DFT results

## α-cristobalite SiO2(101) surface with 4.9 single silanol groups/nm², reaction O-Ta(NMe2)4* → O-Ta(NMe2)2(NMeCH2)* + HNMe2 (hydrogen transfer between ligands; following O-H* + Ta(NMe2)5 → O-Ta(NMe2)4* + HNMe2; the grafted Ta is bonded to one O of the surface), 1.63 nm² cell
r2SCAN+rVV10 results
remark: not checked against measurements
energy of the separated products relative to the initial state: 1.44 eV
ΔE_rxn,sep at the best site found: 1.19 eV
reaction energy with the products still adsorbed: 0.83 eV
energy cost of releasing the product molecule from the surface into the gas phase: 0.60 eV

## Si(100)-2×1 surface with one OH and one H per dimer and all OH groups aligned on one side of the row, reaction O-H* + O-SiH3* → (O)2SiH2* + H2 (later ligand exchange; following O-H* + SiH3(NiPr2) → O-SiH3* + HNiPr2; the grafted Si is bonded to one O of the surface), 1.18 nm² cell
HSE06-D3(BJ)//r2SCAN+rVV10 with a ωB97M-V cluster correction results
remark: not checked against measurements; may be largely strain
energy of the separated products relative to the initial state: -0.57 eV
reaction energy with the products still adsorbed: -0.63 eV
energy cost of releasing the product molecule from the surface into the gas phase: 0.05 eV

## reaction Zr(CH3O)(MeCp)2(CH3)* + H* → Zr(CH3O)(MeCp)2* + CH4* on Si-terminated ZrSi2(021) (axes c < a < b)
RPBE//rev-vdW-DF2 results
remark: this method puts whole depositions too far uphill
surface reaction energy ΔE, each adsorbate in its own cell: -0.14 eV

## InGaZnO4 glass, reaction Ga-O + HCl → Ga-Cl + H-O of one molecule with one Ga-O bond, at one 1.84 Å bond picked as typical, with the attacked Ga bonded to 4 O, and the leaving O to 2 Ga and 1 Zn at angles of 115° and 122° to the bond
r2SCAN+rVV10 results
remark: this method missed its lab check on reaction energies; a learned potential made the glass; other bonds change too; the search is unsure in glasses with a metal; the molecule falls apart with no barrier; the attacked bond doesn't fully break; includes a lasting rearrangement of the glass
E(product) − E(empty glass) − E(free molecule): 0.99 eV

## organosilicate glass (SiCOH) with CH3/Si = 1/3 (Si30C10O55H30 model), reaction Si-CH3 + CH3OH → Si-OCH3 + CH4 of one molecule with one Si-CH3 bond, at one 1.83 Å bond picked for a low product, with the attacked Si bonded to 3 O and 1 C, and the leaving C to 3 H and 1 Si at angles of 110°, 111° and 112° to the bond
PBE0-D3(BJ) on r2SCAN+rVV10 geometries results
remark: the same calculation in r2SCAN+rVV10 missed its lab check on reaction energies; the glass is a bond-switching model
net reaction energy (zero at infinitely separated molecule and glass, byproduct evolved as free gas, exothermic negative): -1.27 eV

## the reaction Co(tmeda)Cl2* → CoCl2* + tmeda* on Si-terminated CoSi2(111), tmeda: tetramethylethylenediamine
r2SCAN+rVV10//rev-vdW-DF2 results
remark: this method puts whole depositions too far uphill
surface reaction energy ΔE, each adsorbate in its own cell: -0.18 eV

## H loss from SiH3Cl* to give SiH2Cl* and H* on the Si-terminated (10-12) facet of NbSi2 already carrying 6.5 Br adatoms per nm², 1.53 nm² cell
RPBE//rev-vdW-DF2 results
remark: not checked against measurements; the surface itself rearranges
surface reaction energy ΔE, each adsorbate in its own cell: 0.66 eV

## IrF6* + H* → IrF5* + HF* on Ir(100)
optB88-vdW//rev-vdW-DF2 results
remark: this method puts whole depositions too far uphill
surface reaction energy ΔE, each adsorbate in its own cell: -0.88 eV